Calculated properties

| Crystal | Symmetry | System | Method | Lowest optical phonon at the zone centre (negative if imaginary) [cm⁻¹] |
|---|---|---|---|---|
| Sb₂Se₂Te | R3̄m, no. 166 | +1% (0001) biaxial strain | PBE+D3(BJ) | 57.63 |